Within DFT-r2SCAN, dicalcium cuprate [Immm] is found to have a net moment of 0.0 μB/atom.